DFT results

amorphous In-Ga oxide (In:Ga = 1:5), O atom (bonded to 3 Ga; 3.11 Å from the defect) at an O vacancy (charge 0; the missing O was bonded to 3 Ga; nearest metals Ga at 1.4 Å, Ga at 1.7 Å, Ga at 2.8 Å, Ga at 3.1 Å and Ga at 3.3 Å) / HSE06 on r²SCAN geometries (remark: such values missed their lab check; a learned potential made the glass; includes a lasting rearrangement of the glass) / quadrupole coupling C_Q of ¹⁷O 5.77 MHz
amorphous In-Ga-O with In:Ga = 1:2, O atom (bonded to 2 In and 1 Ga; 3.83 Å from the defect) at an O vacancy (charge +2; the missing O was bonded to 2 In and 2 Ga; nearest metals Ga at 2.3 Å, In at 2.4 Å, Ga at 2.4 Å, In at 2.4 Å and Ga at 3.3 Å) / LAK on r²SCAN geometries (remark: such values missed their lab check; a learned potential made the glass) / quadrupole coupling C_Q of ¹⁷O 5.45 MHz
amorphous Ga-Zn-O with Ga:Zn = 5:1, O atom (bonded to 2 Ga and 1 Zn at 1.84 to 1.98 Å), defect-free, melt-quenched sample 7 / HSE06 on r²SCAN geometries (remark: such values missed their lab check; a learned potential made the glass) / quadrupole coupling C_Q of ¹⁷O 5.64 MHz
amorphous multicomponent oxide with In, Ga and Zn cations in a mole ratio of 3:2:1, O atom (bonded to 2 In and 1 Ga at 1.88 to 2.20 Å), defect-free, melt-quenched sample 5 / r2SCAN (remark: such values missed their lab check; a learned potential made the glass) / quadrupole coupling C_Q of ¹⁷O 4.65 MHz / field-gradient asymmetry η 0.67